Computed values

1. ScHf4Rh5 (P4/mmm): OFR2 density of states N(E) averaged over approximately E_F ± 0.2 eV 0.860 states/eV per atom
2. CoSn4 (P4/nbm), (100) surface, 12.4 Å film: LDA (remark: doubtful) density of states N(E) averaged over approximately E_F ± 0.2 eV 0.545 states/eV per atom
3. cubic PdHg (P2₁3, cubic): HSEsol+SOC density of states N(E) averaged over approximately E_F ± 0.2 eV 0.329 states/eV per atom
4. La3Bi2S (P-3m1), (11-20) surface, 8.9 Å film: HSE06 density of states N(E) averaged over approximately E_F ± 0.2 eV 0.310 states/eV per atom
5. La5NiTe2 (Pbam), (100) surface, 4.0 Å film: HSE06 density of states N(E) averaged over approximately E_F ± 0.2 eV 1.173 states/eV per atom
6. orthorhombic LaRhSn₂ (Cmcm, orthorhombic), (0 0 1) facet, 4.6 Å thick layer: r2SCAN+SOC density of states N(E) averaged over approximately E_F ± 0.2 eV 0.776 states/eV per atom
7. tetragonal MoCr₄ (I4/m, tetragonal), (1 1 0) facet, 9.1 Å thick layer: PBEsol density of states N(E) averaged over approximately E_F ± 0.2 eV 0.853 states/eV per atom
8. EuCrO3, (001) film, about 8 Å thick, with Se for the outermost O: PBEsol density of states N(E) averaged over approximately E_F ± 0.2 eV 1.410 states/eV per atom, spin polarization near the Fermi level 100 %, highest spin moment of any atom 6.393 Bohr magnetons
9. zirconium diboride, (101̄1)-cut slab, about 13 Å thick, with tantalum in place of the outermost zirconium: v2-sregTM density of states N(E) averaged over approximately E_F ± 0.2 eV 0.161 states/eV per atom
10. Pd2AuSn4 (R-3m), (10-11) surface, 11.2 Å film: vdW-DF-cx density of states N(E) averaged over approximately E_F ± 0.2 eV 0.326 states/eV per atom
11. tetragonal LaSc₂In₃ (P4/mmm, tetragonal): r2SCAN+SOC density of states N(E) averaged over approximately E_F ± 0.2 eV 0.592 states/eV per atom
12. hexagonal Nb₂Co₃Sn (P6₃/mmc, hexagonal), (101̄0) facet, 12.9 Å thick layer: r2SCAN density of states N(E) averaged over approximately E_F ± 0.2 eV 1.190 states/eV per atom
13. tetragonal W₄Rh₅Zn (P4/mmm, tetragonal): HISS density of states N(E) averaged over approximately E_F ± 0.2 eV 0.352 states/eV per atom
14. orthorhombic BaPtAl₂ (Cmcm, orthorhombic), (0 0 1) facet, 11.0 Å thick layer: PBEsol density of states N(E) averaged over approximately E_F ± 0.2 eV 0.695 states/eV per atom
15. rhombohedral BaCaIrGa (R3m, rhombohedral), (112̄0) facet, 6.5 Å thick layer: LDA density of states N(E) averaged over approximately E_F ± 0.2 eV 0.722 states/eV per atom
16. tetragonal SrCo₂GeP (I4mm, tetragonal): HSE06 density of states N(E) averaged over approximately E_F ± 0.2 eV 0.279 states/eV per atom
17. tetragonal MgZr₃Ti₂ (P4/mmm, tetragonal), (1 1 0) facet, 6.4 Å thick layer: LDA density of states N(E) averaged over approximately E_F ± 0.2 eV 1.569 states/eV per atom
18. orthorhombic CoPt₃ (Pmmm, orthorhombic), (1 1 0) facet, 8.8 Å thick layer: vdW-DF density of states N(E) averaged over approximately E_F ± 0.2 eV 1.281 states/eV per atom, spin polarization near the Fermi level -32.82 %, highest spin moment of any atom 2.020 Bohr magnetons
19. tetragonal W₂Mo (I4/mmm, tetragonal), (0 0 1) facet, 9.4 Å thick layer: HSE06 density of states N(E) averaged over approximately E_F ± 0.2 eV 0.841 states/eV per atom
20. tetragonal triuranium silicide, (1 0 1) facet, 7.3 Å thick layer: MS-B86bl density of states N(E) averaged over approximately E_F ± 0.2 eV 2.824 states/eV per atom
21. orthorhombic trinickel aluminide (Pmmn, orthorhombic), (0 0 1) facet, 12.8 Å thick layer: HSE06 density of states N(E) averaged over approximately E_F ± 0.2 eV 0.430 states/eV per atom
22. tetragonal MgSc₂Hf (P4/mmm, tetragonal), (1 1 0) facet, 9.0 Å thick layer: WC density of states N(E) averaged over approximately E_F ± 0.2 eV 1.240 states/eV per atom
23. orthorhombic Ca₃CrN₃ (Cmcm, orthorhombic), (0 0 1) facet, 10.0 Å thick layer: PBEsol density of states N(E) averaged over approximately E_F ± 0.2 eV 0.295 states/eV per atom, spin polarization near the Fermi level 46.24 %, highest spin moment of any atom 0.552 Bohr magnetons
24. orthorhombic La₅RuSn₂ (Pbam, orthorhombic), (0 1 0) facet, 6.2 Å thick layer: r2SCAN density of states N(E) averaged over approximately E_F ± 0.2 eV 0.880 states/eV per atom